At the BEEF-vdW on rev-vdW-DF2 geometries level, an ordered monolayer of the sulfonic acid C18H38O3S (R-SO3H → RSO3* + H*, R = octadecyl, H* on a surface anion) on unpassivated (110) face of rutile-structured SnO2 (remark: not checked against measurements; sensitive to the slab's thickness; a small difference, which magnifies errors; at one density or more, not every molecule is bonded to the surface) shows a reaction energy per added molecule (on going from 3.11 to 4.66 per nm², negative if favourable) of -1.8 eV.